With r2SCAN+rVV10, we obtain for CaLa<sub>2</sub>HfAs<sub>4</sub> (P2/m, no. 10) a real part of the dielectric function at 633 nm of 8.0 and an imaginary part of the relative permittivity at 633 nm of 11.